Computed values

Sc2Zn (I4/mmm), (100) surface, 4.9 Å film
functional: HSE06
near-Fermi-level density of states (DOS, window half-width ≈ 0.2 eV): 0.738 states/eV per atom

Ca1 Ir2 Sc1 Ta1 (I-4m2, No. 119)
functional: r²SCAN
near-Fermi-level density of states (DOS, window half-width ≈ 0.2 eV): 0.683 states/eV per atom

VW2Ge3Si3 (I4mm), (110) surface, 6.8 Å film
functional: r²SCAN
near-Fermi-level density of states (DOS, window half-width ≈ 0.2 eV): 0.770 states/eV per atom

Y6In3O2 (I4/mmm), (101) surface, 4.6 Å film
functional: r2SCAN+rVV10
near-Fermi-level density of states (DOS, window half-width ≈ 0.2 eV): 0.526 states/eV per atom

Fe1 Mn2 Sn1 (F-43m, No. 216), (1 1 0) face, 8.4 Å thin film
functional: HSE06
near-Fermi-level density of states (DOS, window half-width ≈ 0.2 eV): 0.189 states/eV per atom
spin polarisation near the Fermi level: 25.83 %
largest atomic spin magnetic moment: 4.296 Bohr magnetons

Au2 Ba1 Ga1 Mg1 (I-4m2, No. 119)
functional: r²SCAN
near-Fermi-level density of states (DOS, window half-width ≈ 0.2 eV): 0.493 states/eV per atom

Au2 Nb1 (P6/mmm, No. 191), (11-20) face, 9.2 Å thin film
functional: HISS
near-Fermi-level density of states (DOS, window half-width ≈ 0.2 eV): 0.743 states/eV per atom

Te (Pm-3m, No. 221), (1 1 0) face, 8.9 Å thin film
functional: r²SCAN
near-Fermi-level density of states (DOS, window half-width ≈ 0.2 eV): 0.722 states/eV per atom